Computed values

rVV10 predicts that WSnSSe3 (Pmn21) has a formation energy of -0.23 eV per atom.
DFT (PBEsol) gives Mg3Cu3S4Te2 (P3m1) a formation energy of -0.51 eV per atom.
DFT (r2SCAN) predicts that TiMnPb (P63/mmc) (remark: doubtful) has a formation energy of -0.07 eV per atom.
DFT (LDA) gives Ag2CuSiSSe3 (Cm) (remark: doubtful: it includes the strain energy of another functional's geometry) a formation energy of -0.22 eV per atom.
r2SCAN+rVV10 predicts that TiFeCo3Au (R3m) (remark: doubtful) has a formation energy of -0.19 eV per atom.
DFT (r2SCAN) predicts that Fe4Pd6ZnAg (I4/mmm) has a formation energy of -0.18 eV per atom.
DFT (PBEsol) predicts that Ag3PS2Te2 (C2) has a formation energy of -0.06 eV per atom.
SevenNet-l3i5 (machine-learned potential) predicts that SrMgInAl2 (Imm2) has a formation energy of -0.24 eV per atom.